1. reaction ZrCpCl3(g) + 35/2 Al(CH3)3(g) → ZrAl3(s) + 23/2 AlCp(g) + 3 AlCl(g) + 105/2 H2(g): RPBE//rev-vdW-DF2 (remark: this method missed its lab check, putting depositions too far uphill) electronic reaction energy 44.11 eV, reaction free energy with each gas at 1 bar (200 °C) 14.18 eV, reaction free energy with each gas at 1 bar (300 °C) 9.67 eV, reaction free energy with each gas at 1 bar (400 °C) 5.09 eV
2. reaction Ru(acac)2(CO)2(g) + 6 AlH3(N(CH3)3)(g) → RuAl6(s) + 2 CH3CCC(CH3)O(g) + 6 N(CH3)3(g) + 2 CO(g) + 8 H2(g) + 2 H2O(g), acac: acetylacetonate: r²SCAN+rVV10//rev-vdW-DF2 (remark: this method missed its lab check, putting depositions too far uphill) electronic reaction energy 4.37 eV, reaction free energy with each gas at 1 bar (200 °C) -4.77 eV, reaction free energy with each gas at 1 bar (300 °C) -6.56 eV, reaction free energy with each gas at 1 bar (400 °C) -8.35 eV
3. net reaction TiF₄(g) + 6SiH₃Cl(g) = TiSi₂(s) + SiF₄(g) + 3SiH₂Cl₂(g) + 6H₂(g): rev-vdW-DF2 (remark: this method missed its lab check, putting depositions too far uphill) electronic reaction energy -1.76 eV, reaction free energy with each gas at 1 bar (200 °C) -3.04 eV, reaction free energy with each gas at 1 bar (300 °C) -3.28 eV, reaction free energy with each gas at 1 bar (400 °C) -3.53 eV
4. reaction 2 Ni(acac)2(g) + 7/2 [Al(N(CH3)2)3]2(g) + 13/2 H2(g) → Ni2Al3(s) + 4 Al(N(CH3)2)2(acac)(g) + 13 HN(CH3)2(g), acac: acetylacetonate: optB88-vdW//rev-vdW-DF2 (remark: this method missed its lab check, putting depositions too far uphill) electronic reaction energy -0.35 eV, reaction free energy with each gas at 1 bar (200 °C) -5.16 eV, reaction free energy with each gas at 1 bar (300 °C) -6.33 eV, reaction free energy with each gas at 1 bar (400 °C) -7.46 eV
5. reaction NiCp(NO)(g) + 5 H2O(g) → Ni(s) + 5 CO(g) + 15/2 H2(g) + NO(g): rev-vdW-DF2 (remark: this method missed its lab check, putting depositions too far uphill) electronic reaction energy 8.78 eV, reaction free energy with each gas at 1 bar (200 °C) 2.37 eV, reaction free energy with each gas at 1 bar (300 °C) 1.37 eV, reaction free energy with each gas at 1 bar (400 °C) 0.36 eV
6. reaction Pt(CH2CHCH2)2(g) + 1/2 O2(g) → Pt(s) + 2 CH2CCH2(g) + H2O(g): optB88-vdW//rev-vdW-DF2 (remark: this method missed its lab check, putting depositions too far uphill) electronic reaction energy -0.66 eV, reaction free energy with each gas at 1 bar (200 °C) -2.04 eV, reaction free energy with each gas at 1 bar (300 °C) -2.30 eV, reaction free energy with each gas at 1 bar (400 °C) -2.55 eV
7. reaction Ir(EtCp)(chd)(g) + 4.633 N2H4(g) → Ir(s) + 139/15 HCN(g) + 17/3 H2(g) + 56/15 CH4(g), chd: 1,3-cyclohexadiene: r²SCAN+rVV10//rev-vdW-DF2 (remark: this method missed its lab check, putting depositions too far uphill) electronic reaction energy 7.83 eV, reaction free energy with each gas at 1 bar (200 °C) -3.64 eV, reaction free energy with each gas at 1 bar (300 °C) -5.56 eV, reaction free energy with each gas at 1 bar (400 °C) -7.50 eV
8. reaction 5 MoH2Cp2(g) + 3 SiCl4(g) + 28/3 H2(g) → Mo5Si3(s) + 50/3 CH3CCH(g) + 12 HCl(g): r²SCAN+rVV10//rev-vdW-DF2 (remark: this method missed its lab check, putting depositions too far uphill) electronic reaction energy 28.74 eV, reaction free energy with each gas at 1 bar (200 °C) 17.30 eV, reaction free energy with each gas at 1 bar (300 °C) 14.87 eV, reaction free energy with each gas at 1 bar (400 °C) 12.47 eV
9. reaction Ni(Me-amd)2(g) + [Al(CH3)2Cl]2(g) → NiAl(s) + Al(Me-amd)Cl2(g) + CH3NC(CH3)NCH2(g) + 1/2 H2(g) + 4 CH3(g), Me-amd: N,N'-dimethylacetamidinate: rev-vdW-DF2 (remark: this method missed its lab check, putting depositions too far uphill) electronic reaction energy 6.17 eV, reaction free energy with each gas at 1 bar (200 °C) 2.52 eV, reaction free energy with each gas at 1 bar (300 °C) 1.87 eV, reaction free energy with each gas at 1 bar (400 °C) 1.23 eV
10. reaction Cu(hfac)2(g) + HCOOH(g) → Cu(s) + 2 Hhfac(g) + CO2(g), Hhfac: hexafluoroacetylacetone (enol), hfac: hexafluoroacetylacetonate: RPBE//rev-vdW-DF2 (remark: this method missed its lab check, putting depositions too far uphill) electronic reaction energy -1.11 eV, reaction free energy with each gas at 1 bar (200 °C) -1.95 eV, reaction free energy with each gas at 1 bar (300 °C) -2.11 eV, reaction free energy with each gas at 1 bar (400 °C) -2.28 eV
11. reaction 5 Al(CH3CH(CH2)CH3)3(g) + NiCp2(g) → NiAl3(s) + 2 Al(CH3CH(CH2)CH3)2Cp(g) + 11 CH3C(CH2)CH3(g) + 11/2 H2(g): rev-vdW-DF2 (remark: this method missed its lab check, putting depositions too far uphill) electronic reaction energy 4.42 eV, reaction free energy with each gas at 1 bar (200 °C) -5.88 eV, reaction free energy with each gas at 1 bar (300 °C) -7.71 eV, reaction free energy with each gas at 1 bar (400 °C) -9.54 eV
12. reaction 5 TiCpCl3(g) + 63/2 SiH2I2(g) → Ti5Si3(s) + 5 CpH(g) + 21 SiHI3(g) + 15/2 SiCl2(g) + 37/2 H2(g): RPBE//rev-vdW-DF2 (remark: this method missed its lab check, putting depositions too far uphill) electronic reaction energy 16.06 eV, reaction free energy with each gas at 1 bar (200 °C) 6.92 eV, reaction free energy with each gas at 1 bar (300 °C) 5.20 eV, reaction free energy with each gas at 1 bar (400 °C) 3.43 eV